First-principles data

PBEsol ΔSCF on r²SCAN+rVV10 geometries run on Ru(0001) surface with a monolayer of hydrogen adsorbed at fcc hollow sites, surface Ru atom (bonded to 2 H and 9 Ru, and to N of the adsorbate; 0.2 Å above the adsorbate-free surface's top heavy atom) beside reacted Sn(NMe2)4 (split into C6H18N3Sn (on Ru) and C2H7N (with H from the slab, with no bond to the surface)), adsorbate coverage of 0.99 per nm² (remark: its lab check passed, but had no case like this; other products may be lower) finished: Ru 3d5/2 binding energy (referenced to the Fermi level, calibrated to one measured line) = 279.93 eV, Ru 3d5/2 CLS relative to the substrate component = -0.06 eV